CH3N(CH)NH2 adsorbed on Rh(111) by rev-vdW-DF2 => minimum bond length from adsorbed-species carbon to surface rhodium 2.00 Å, minimum bond length from adsorbed-species nitrogen to surface rhodium 2.09 Å, length of the C–N bond in the adsorbed state 1.48 Å, internal N-N bond length of the adsorbate 1.49 Å